Q: What does r2SCAN+rVV10 give for Sr₃SiO [Imma, orthorhombic]?
A: The D_calc is 4.03 g/cm^3.

Q: What does r2SCAN give for ThCu2Sn2 [P4/nmm]?
A: The D_calc is 9.54 g/cm^3.

Q: What does r2SCAN+U give for YMn₇O₁₂ [Im3̄, cubic]?
A: The D_calc is 5.38 g/cm^3.

Q: What does r2SCAN+rVV10 give for copper barium tin selenide (BaCu₂SnSe₄) [I222, orthorhombic]?
A: The D_calc is 5.44 g/cm^3.
When BaCu2SnSe4 (orthorhombic, Ama2) is measured, the density is 5.501 g/cm³ (calculated from X-ray cell).

Q: What does r2SCAN give for VFe₅Si₂ [R3̄m, rhombohedral]?
A: The D_calc is 7.40 g/cm^3.

Q: What does r2SCAN give for MoMnAl [I4mm]?
A: The D_calc is 6.81 g/cm^3.

Task: estimate the r2SCAN result for V₄Mn₅Al [P4/mmm, tetragonal].
Answer: D_calc 6.18 g/cm^3

Task: estimate the r2SCAN+rVV10 result for MgIrCl₆ [C2, monoclinic].
Answer: D_calc 3.90 g/cm^3

Task: estimate the r2SCAN result for Ba₂PrRuO₆ [C2/m, monoclinic].
Answer: D_calc 6.53 g/cm^3

Q: What does r2SCAN give for Ag₃CuPd₃O₈ [C2/m, monoclinic]?
A: The D_calc is 6.74 g/cm^3.

Task: estimate the r2SCAN+rVV10 result for BaAgAuTe₂ [Cmme, orthorhombic] (remark: elastically unstable).
Answer: D_calc 7.79 g/cm^3

Task: estimate the r2SCAN+rVV10 result for SbSe₂ [Cm, monoclinic].
Answer: D_calc 5.55 g/cm^3

Q: What does r2SCAN give for Sr₂Pd₄Sb₃P [P4̄m2, tetragonal]?
A: The D_calc is 7.44 g/cm^3.

Task: estimate the r2SCAN+U result for Ag₂CuNiO₄ [P2/m, monoclinic].
Answer: D_calc 7.19 g/cm^3

Task: estimate the r2SCAN result for La2Ru3Ge5 [Ibam].
Answer: D_calc 8.40 g/cm^3

Task: estimate the r2SCAN result for Ba5La3Ga4O16 [P1].
Answer: D_calc 6.13 g/cm^3

Task: estimate the r2SCAN result for CaRhZn₂ [Cmcm, orthorhombic] (remark: elastically unstable).
Answer: D_calc 6.05 g/cm^3

Q: What does r2SCAN give for BaRe₂O₈·H₂O [P1̄, triclinic]?
A: The D_calc is 5.18 g/cm^3.

Q: What does r2SCAN give for Mg2Pd4Pt2P [I4/mmm] (remark: elastically unstable)?
A: The D_calc is 10.3 g/cm^3.

Q: What does r2SCAN give for ordered SrGa₀.₅Al₃.₅ [P4̄m2, tetragonal]?
A: The D_calc is 3.26 g/cm^3.

Task: estimate the r2SCAN+rVV10 result for CuSnSbSe3 [P21/m].
Answer: D_calc 6.12 g/cm^3

Q: What does r2SCAN give for ordered Zr₀.₂Ti₀.₈Rh [P4/mmm, tetragonal] (remark: elastically unstable)?
A: The D_calc is 8.64 g/cm^3.

Q: What does r2SCAN give for Mg3B7O13S [I-4c2]?
A: The D_calc is 2.95 g/cm^3.

Q: What does r2SCAN give for Sr₂Pt₄ZnGa₃ [P4̄m2, tetragonal] (remark: elastically unstable)?
A: The D_calc is 10.4 g/cm^3.

Q: What does r2SCAN give for CeNi₂Zn [P6₃/mmc, hexagonal]?
A: The D_calc is 8.72 g/cm^3.

Q: What does r2SCAN give for ScMg₂Rh₂ [Cmmm, orthorhombic]?
A: The D_calc is 5.54 g/cm^3.

Q: What does r2SCAN+U give for Cu₂FeO₄ [I4₁/amd, tetragonal]?
A: The D_calc is 5.32 g/cm^3.

Task: estimate the r2SCAN result for YMnCo₄ [F4̄3m, cubic].
Answer: D_calc 7.53 g/cm^3

Q: What does r2SCAN give for rock-salt AgF [Fm-3m] (remark: elastically unstable)?
A: The D_calc is 7.07 g/cm^3.
As measured, AgF (Fm-3m) has a density of 7.076 g/cm³ (rock salt (B1)).

Task: estimate the r2SCAN result for NiPdPtCu [P4mm].
Answer: D_calc 13.3 g/cm^3

Task: estimate the r2SCAN result for Sc₁₂Ni₆Sn [Im3̄, cubic].
Answer: D_calc 4.57 g/cm^3

Task: estimate the r2SCAN result for 6H-SrIrO₃ [C2/c, monoclinic].
Answer: D_calc 8.57 g/cm^3